Computed values

Q: What does r2SCAN give for ScGaO3 in Pna2_1, No. 33?
A: The mass density is 4.78 g/cm3, the energy above the convex hull of competing phases is 36 meV atom⁻¹ and the cohesive energy of the solid is 6.01 eV atom⁻¹.

Task: estimate the r2SCAN result for LiSiC in P-3m1, No. 164.
Answer: mass density 2.08 g/cm3, energy above the convex hull of competing phases 111 meV atom⁻¹, cohesive energy of the solid 4.77 eV atom⁻¹ and density of states at the Fermi energy 0.02 per eV per atom

Task: estimate the r2SCAN+D4 result for GeSbSe in P2221.
Answer: mass density 5.18 g/cm3

Task: estimate the r2SCAN+rVV10 result for BeGa2GeN4 in Pc, No. 7.
Answer: mass density 5.65 g/cm3, energy above the convex hull of competing phases 10 meV atom⁻¹ and cohesive energy of the solid 4.91 eV atom⁻¹

Q: What does r2SCAN+rVV10 give for Ga6W8Mo3Te5Se6S17 in P3, No. 143?
A: The mass density is 6.58 g/cm3, the energy above the convex hull of competing phases is 43 meV atom⁻¹ and the cohesive energy of the solid is 4.81 eV atom⁻¹.

Q: What does r2SCAN+rVV10 give for Cs2NiTe2 in C2, No. 5?
A: The mass density is 4.83 g/cm3, the energy above the convex hull of competing phases is 72 meV atom⁻¹ and the cohesive energy of the solid is 3.10 eV atom⁻¹.

Q: What does r2SCAN+rVV10 give for Li2PbSnBi5Sb in R3m, No. 160?
A: The mass density is 8.12 g/cm3, the energy above the convex hull of competing phases is 43 meV atom⁻¹, the cohesive energy of the solid is 2.69 eV atom⁻¹ and the density of states at the Fermi energy is 0.066 per eV per atom.

Task: estimate the r2SCAN+rVV10 result for AcBi2 in C2/m, No. 12.
Answer: mass density 10.29 g/cm3, energy above the convex hull of competing phases 0 meV atom⁻¹, cohesive energy of the solid 3.84 eV atom⁻¹ and density of states at the Fermi energy 0.39 per eV per atom

Task: estimate the r2SCAN result for Cu2MgTe2 in P-3m1, No. 164.
Answer: mass density 6.19 g/cm3, energy above the convex hull of competing phases 113 meV atom⁻¹ and cohesive energy of the solid 3.16 eV atom⁻¹

Q: What does r2SCAN give for LiSrBi in Pnma?
A: The mass density is 5.79 g/cm3, the energy above the convex hull of competing phases is -77 meV atom⁻¹ and the cohesive energy of the solid is 2.89 eV atom⁻¹.

Q: What does r2SCAN give for BiTiWO6 in R3, No. 146?
A: The mass density is 7.65 g/cm3, the energy above the convex hull of competing phases is 164 meV atom⁻¹, the cohesive energy of the solid is 5.80 eV atom⁻¹ and the density of states at the Fermi energy is 0.30 per eV per atom.

Q: What does r2SCAN give for Pt2Ag2B in P6_3/mmc, No. 194?
A: The mass density is 14.05 g/cm3, the energy above the convex hull of competing phases is 41 meV atom⁻¹, the cohesive energy of the solid is 4.79 eV atom⁻¹ and the density of states at the Fermi energy is 0.54 per eV per atom.

Task: estimate the PBEsol result for TlAu3S2 in P-3m1, No. 164.
Answer: mass density 9.76 g/cm3 and energy above the convex hull of competing phases 80 meV atom⁻¹

Task: estimate the r2SCAN result for Na2LiTaNb2O6 in R3m, No. 160.
Answer: mass density 6.83 g/cm3, energy above the convex hull of competing phases 18 meV atom⁻¹ and cohesive energy of the solid 5.96 eV atom⁻¹

Task: estimate the r2SCAN+U+rVV10 result for K5MnZrNbO5F6 in P-421m.
Answer: mass density 3.63 g/cm3 and energy above the convex hull of competing phases 11 meV atom⁻¹

Task: estimate the r2SCAN result for CsNiTe in Pnma, No. 62.
Answer: mass density 5.16 g/cm3, energy above the convex hull of competing phases 94 meV atom⁻¹, cohesive energy of the solid 3.16 eV atom⁻¹ and density of states at the Fermi energy 0.33 per eV per atom

Q: What does r2SCAN give for RaAg in Cmcm, No. 63?
A: The mass density is 7.05 g/cm3, the energy above the convex hull of competing phases is -10 meV atom⁻¹, the cohesive energy of the solid is 2.36 eV atom⁻¹ and the density of states at the Fermi energy is 0.66 per eV per atom.

Q: What does PBEsol give for Sr3Ca2ZrIr in P4/nmm, No. 129?
A: The mass density is 3.86 g/cm3, the energy above the convex hull of competing phases is 23 meV atom⁻¹ and the density of states at the Fermi energy is 1.31 per eV per atom.

Task: estimate the r2SCAN+rVV10 result for HfF3 in Pm-3m, No. 221.
Answer: mass density 5.44 g/cm3, energy above the convex hull of competing phases 432 meV atom⁻¹, cohesive energy of the solid 5.77 eV atom⁻¹ and density of states at the Fermi energy 0.43 per eV per atom

Task: estimate the r2SCAN+rVV10 result for Be3SiAs2Po2 in P-4m2, No. 115.
Answer: mass density 5.98 g/cm3, energy above the convex hull of competing phases 37 meV atom⁻¹ and cohesive energy of the solid 3.60 eV atom⁻¹

Task: estimate the r2SCAN+rVV10 result for BaLaThCu3Sb4 in Cc, No. 9.
Answer: mass density 8.05 g/cm3, energy above the convex hull of competing phases 28 meV atom⁻¹ and cohesive energy of the solid 4.46 eV atom⁻¹

Q: What does PBEsol give for TiTa2Re2 in I4/mmm, No. 139?
A: The mass density is 16.47 g/cm3, the energy above the convex hull of competing phases is -8 meV atom⁻¹ and the density of states at the Fermi energy is 0.47 per eV per atom.

Q: What does PBEsol give for La4MgPd in F-43m, No. 216?
A: The mass density is 6.26 g/cm3, the energy above the convex hull of competing phases is 17 meV atom⁻¹ and the density of states at the Fermi energy is 1.09 per eV per atom.

Q: What does r2SCAN+rVV10 give for NF3 in Fd-3, No. 203?
A: The mass density is 1.82 g/cm3, the energy above the convex hull of competing phases is 20 meV atom⁻¹ and the cohesive energy of the solid is 2.42 eV atom⁻¹.

Task: estimate the r2SCAN result for Mn8InSn3S16 in Pmmm, No. 47.
Answer: mass density 4.23 g/cm3, energy above the convex hull of competing phases 37 meV atom⁻¹, cohesive energy of the solid 3.88 eV atom⁻¹ and density of states at the Fermi energy 0.09 per eV per atom

Task: estimate the r2SCAN result for CaLaVMoO6 in P2_1, No. 4.
Answer: mass density 5.83 g/cm3, energy above the convex hull of competing phases 31 meV atom⁻¹ and cohesive energy of the solid 6.28 eV atom⁻¹

Q: What does r2SCAN give for ScIr(BO3)2 in R-3, No. 148?
A: The mass density is 6.11 g/cm3, the energy above the convex hull of competing phases is 74 meV atom⁻¹ and the cohesive energy of the solid is 6.48 eV atom⁻¹.

Task: estimate the r2SCAN result for AlZr4N3 in P6_3/mmc, No. 194 (spin-restricted).
Answer: mass density 6.34 g/cm3, cohesive energy of the solid 6.67 eV atom⁻¹ and density of states at the Fermi energy 0.244 per eV per atom

Q: What does r2SCAN give for CaZn2Al2 in I4/mmm, No. 139?
A: The mass density is 3.94 g/cm3, the energy above the convex hull of competing phases is -36 meV atom⁻¹, the cohesive energy of the solid is 2.78 eV atom⁻¹ and the density of states at the Fermi energy is 0.34 per eV per atom.

Q: What does r2SCAN give for CuZn2ScO4 in P-3m1, No. 164?
A: The mass density is 5.14 g/cm3, the energy above the convex hull of competing phases is 10 meV atom⁻¹ and the cohesive energy of the solid is 4.89 eV atom⁻¹.

Task: estimate the rev-vdW-DF2 result for NbAs2Se2 in R-3m.
Answer: mass density 5.95 g/cm3, energy above the convex hull of competing phases 30 meV atom⁻¹ and density of states at the Fermi energy 0.50 per eV per atom

Task: estimate the r2SCAN result for CaY2Se3 in P-3m1, No. 164.
Answer: mass density 5.12 g/cm3, energy above the convex hull of competing phases -3 meV atom⁻¹, cohesive energy of the solid 5.11 eV atom⁻¹ and density of states at the Fermi energy 0.31 per eV per atom